Simulation summary

Compound	Symmetry	Functional	E_surf [J m⁻²]
(1 0 1)-oriented S2Si surface	I-42d, tetragonal	r²SCAN	0.26